We ran DFT-r2SCAN on ZrNi$_9$Sn$_2$ [P4/mmm] and found that its absorption of a small sphere in water (400 to 700 nm) is 16 μm²/μm³ and its absorption of a small sphere in water (700 to 1350 nm) is 2.9 μm²/μm³.
We ran DFT-r2SCAN on BaCrS2 [P4/nmm] and found that its absorption of a small sphere in water (400 to 700 nm) is 5.7 μm²/μm³ and its absorption of a small sphere in water (700 to 1350 nm) is 8.4 μm²/μm³.
When Ti$_3$Ta$_2$Nb$_2$ [C2/m] is calculated with DFT-r2SCAN, the absorption of a small sphere in water (400 to 700 nm) is 16 μm²/μm³ and the absorption of a small sphere in water (700 to 1350 nm) is 4.0 μm²/μm³.
We ran DFT-r2SCAN on BaNiCuGe [R3m] and found that its absorption of a small sphere in water (400 to 700 nm) is 27 μm²/μm³ and its absorption of a small sphere in water (700 to 1350 nm) is 6.4 μm²/μm³.
When CoRuIr [Imm2] is calculated with DFT-r2SCAN, the absorption of a small sphere in water (400 to 700 nm) is 6.9 μm²/μm³ and the absorption of a small sphere in water (700 to 1350 nm) is 2.3 μm²/μm³.
We ran DFT-r2SCAN on SrCu$_6$Sn$_6$ [Immm] and found that its absorption of a small sphere in water (400 to 700 nm) is 12 μm²/μm³ and its absorption of a small sphere in water (700 to 1350 nm) is 3.1 μm²/μm³.
When Ca$_2$Ni$_4$ZnSb$_3$ [P$\bar{4}$m2] is calculated with DFT-r2SCAN, the absorption of a small sphere in water (400 to 700 nm) is 27 μm²/μm³ and the absorption of a small sphere in water (700 to 1350 nm) is 7.4 μm²/μm³.
When Ba$_2$AlSn$_2$ [Ibam] is calculated with DFT-r2SCAN, the absorption of a small sphere in water (400 to 700 nm) is 14 μm²/μm³ and the absorption of a small sphere in water (700 to 1350 nm) is 7.3 μm²/μm³.
We ran DFT-r2SCAN on ordered PtIn$_{0.5}$Al$_{0.5}$ [P6$_3$/mmc] and found that its absorption of a small sphere in water (400 to 700 nm) is 16 μm²/μm³ and its absorption of a small sphere in water (700 to 1350 nm) is 6.2 μm²/μm³.
When Ca$_4$SiP [I4$_1$/amd] is calculated with DFT-r2SCAN, the absorption of a small sphere in water (400 to 700 nm) is 9.0 μm²/μm³ and the absorption of a small sphere in water (700 to 1350 nm) is 2.8 μm²/μm³.
We ran r²SCAN+rVV10 on AgAuTeSe3 [P21/m] and found that its absorption of a small sphere in water (400 to 700 nm) is 14 μm²/μm³ and its absorption of a small sphere in water (700 to 1350 nm) is 2.8 μm²/μm³.
When AgNb$_2$S$_4$ [P3m1] is calculated with r²SCAN+rVV10, the absorption of a small sphere in water (400 to 700 nm) is 6.6 μm²/μm³ and the absorption of a small sphere in water (700 to 1350 nm) is 2.4 μm²/μm³.
When Ca3IrIn3Ge2 [P-62m] is calculated with DFT-r2SCAN, the absorption of a small sphere in water (400 to 700 nm) is 15 μm²/μm³ and the absorption of a small sphere in water (700 to 1350 nm) is 4.9 μm²/μm³.
We ran DFT-r2SCAN on LaYGe$_2$ [Amm2] and found that its absorption of a small sphere in water (400 to 700 nm) is 12 μm²/μm³ and its absorption of a small sphere in water (700 to 1350 nm) is 6.7 μm²/μm³.
When V$_2$RuGe [P2$_1$/m] is calculated with DFT-r2SCAN, the absorption of a small sphere in water (400 to 700 nm) is 9.2 μm²/μm³ and the absorption of a small sphere in water (700 to 1350 nm) is 3.3 μm²/μm³.
We ran DFT-r2SCAN on Mg$_5$RhAu$_2$ [Pbam] and found that its absorption of a small sphere in water (400 to 700 nm) is 17 μm²/μm³ and its absorption of a small sphere in water (700 to 1350 nm) is 3.1 μm²/μm³.